Calculated properties

Compound; Symmetry; Case; Method; Work function Φ [eV]
ordered Mg0.2Zn0.8Ag; P4/mmm; (1 0 5) surface plane; DFT (r2SCAN); 4.5